Simulation summary

According to DFT (r2SCAN), F incorporated on the O sublattice neighboring La incorporated on the Hf sublattice in monoclinic HfO₂ [P2₁/c, monoclinic] has a trap level Et − Ev (+1/0) of -0.05 eV and a trap level Et − Ev (0/−2) of 4.73 eV.